According to B3LYP-D4/C-PCM, the second intermediate in the aqueous cleavage of the Ge-Ge bond of Ge(GeH3)(OH)2-GeH3 (a cluster model of germanium) by HF2⁻ (1 further explicit water, etchant at 1 mol/L, associative path; at this point: with the bond broken and a new group on the center) has a distance between the central Ge and the leaving Ge of 3.927 Å, a length of the new Ge-F bond of 1.786 Å and an angle between the newly formed bond and the leaving-group bond of 158 deg.